Simulation summary

* hexagonal lanthanum oxide (P-3m1, no. 164), V_{O}–V_{O}, charge -3, spin 3/2, on the O site with 4 La at a mean 2.39 Å and the O site with 4 La at a mean 2.39 Å, about C2h symmetry, nucleus: La with 5 O at 2.40 to 2.90 Å, with the most spin, mean of 2 alike: r2SCAN on HSE06 geometries (remark: hardly checked against measurements for such a metal; the ground state is unsure; the orbital term is left out, and may be large; the isotropic part lacks core polarization) isotropic part of the ¹³⁹La hyperfine tensor 196 MHz, anisotropic ¹³⁹La hyperfine coupling constant b (A∥ = a + 2b) 6.66 MHz